Computed values

rev-vdW-DF2//r2SCAN+rVV10 run on β-ZrF4(100) with one added ZrF4 unit, reaction ZrBr2* + 2 F* → ZrF2Br2(g) at the added Zr atom (originally bonded to 6 F), 1.54 nm² cell (remark: not checked against measurements) finished: desorption energy of the volatile etch product = 1.10 eV
RPBE on r2SCAN geometries run on palladium silicide (P-62m, No. 189), Cd_Pd, most stable of the symmetry-inequivalent sites, chemical-potential limits from the pure elements or the onset of spontaneous vacancies, other compounds neglected (remark: not checked against measurements) finished: dissolution energy of Cd from bulk Cd (Pd-rich) = 1.07 eV, dissolution energy of Cd from bulk Cd (Si-rich) = 0.08 eV